First-principles data

ordered Sn0.2Si0.8C [R3m], neutral Li interstitial defect (Li_i), 30-atom supercell | HSE06 hybrid DFT | computed E_LUMO − E_HOMO: 0.000 eV | largest on-site spin moment: 0.022 Bohr magnetons
Pb2SSe [R-3m], P substituting for S, 1 in 7 | WC | computed E_LUMO − E_HOMO: 0.000 eV
cubic strontium titanate, Fe-for-Ti substitution (Fe_Ti), sublattice concentration 1/8 | HSE06 hybrid DFT | computed E_LUMO − E_HOMO: 0.000 eV | total spin moment m_s of the cell: 4 Bohr magnetons | largest on-site spin moment: 3.609 Bohr magnetons
Ag2SiTeO6 [R3], Ge-for-Si substitution (Ge_Si), sublattice concentration 1/4 | HSE06@PBE | computed E_LUMO − E_HOMO: 2.104 eV
Ga3Al2NP4 [R3m], S substituting for P (site 3 of 4), 6.25% S | DFT (PBEsol) | computed E_LUMO − E_HOMO: 0.000 eV
InGa4AlSb6 [P3m1], neutral Sb antisite on the Ga site (Sb_Ga) (site 4 of 4), 36-atom supercell | r2SCAN meta-GGA | computed E_LUMO − E_HOMO: 0.000 eV
niobium phosphide [I41md], neutral P vacancy (V_P), +1% biaxial strain in the (001) plane, 36-atom supercell | r2SCAN meta-GGA | computed E_LUMO − E_HOMO: 0.000 eV
ordered GaTe0.5S0.5 [P-6m2], neutral Ga antisite on the S site (Ga_S), +1.5% biaxial strain in the (0001) plane of the ordered structure, 32-atom supercell | PBE+D3(BJ) (remark: doubtful: the moment doesn't fit the electron count, so bands are partly filled on this k-mesh) | computed E_LUMO − E_HOMO: 0.000 eV
cubic double perovskite barium yttrium ruthenate, Ca-for-Y substitution (Ca_Y), sublattice concentration 1/4 | DFT (PBEsol) (remark: doubtful: the moment doesn't fit the electron count, so bands are partly filled on this k-mesh) | computed E_LUMO − E_HOMO: 0.000 eV
SnSSe [Imma], neutral interstitial Sn (Sn_i), 24-atom supercell | r2SCAN meta-GGA | computed E_LUMO − E_HOMO: 0.000 eV
Ga3SbAs2 [P3m1] | PBEsol+D3(BJ)+SOC | computed E_LUMO − E_HOMO: 0.000 eV
ordered InP0.2As0.6Sb0.2 [Cm] | DFT (PBE) | computed E_LUMO − E_HOMO: 0.133 eV